calomel (mercurous chloride) by DFT-LDA (remark: the highest of several in any direction) => Γ-point LO phonon wavenumber 277 cm⁻¹